DFT results

crystal & symmetry & theory & remark & result \\
\hline
AuPt$_2$Rh & P4/mmm & r2SCAN & - & abs. cross section per particle volume (small sphere in water, 400–700 nm) 12 μm²/μm³; abs. cross section per particle volume (small sphere in water, 700–1350 nm) 2.6 μm²/μm³ \\
NaAg2InF6 & P21/c & r2SCAN & - & occupation n_2p per F atom 5.6; band center ε_2p − E$_{VBM}$ of occupied F states -3.53 eV \\
K$_2$Mg$_2$Nb$_4$O$_{13}$ & C2/m & r2SCAN & - & Mg quadrupolar coupling magnitude 5.28 MHz; highest nuclear quadrupole resonance frequency of magnesium 1.46 MHz \\
Au$_3$Ga$_2$La & C2/m & r2SCAN & - & hyperbolic spectral bandwidth Δ(ħω) 0.00 eV; average interband ε₂ between 800 and 2500 nm 44 \\
BiK$_3$O$_6$Zn$_2$ & C2/m & r2SCAN+SOC & - & VB spin splitting 0.00 meV; valence-band spin-splitting coefficient α 0.00 eV Å; spin-splitting energy ΔE (CB) 0.00 meV; conduction-band spin-splitting coefficient α 0.00 eV Å \\
Y8CP3Te4 & R-3m & r2SCAN+rVV10 & metallic, and in good metals electrons carry most of the heat & B/G 1.50; longitudinal sound velocity 5.28 km s⁻¹; transverse elastic wave velocity v$_t$ 3.14 km s⁻¹; mean sound speed 3.47 km s⁻¹; Debye temperature (Θ$_D$) 354 K; minimum lattice thermal conductivity 0.75 W/m-K \\
GaRuY$_2$ & P4/mmm & r2SCAN & - & interband imaginary permittivity ε″ at 0.5 eV 31; interband imaginary permittivity ε″ at 0.75 eV 51; interband imaginary permittivity ε″ at 1 eV 34; interband imaginary permittivity ε″ at 1.25 eV 19; interband imaginary permittivity ε″ at 1.5 eV 15; interband imaginary permittivity ε″ at 2 eV 16 \\
P$_3$Pt$_2$Sr$_3$ & Cmcm & r2SCAN & - & DOS at the Fermi level 0.28 per eV per atom \\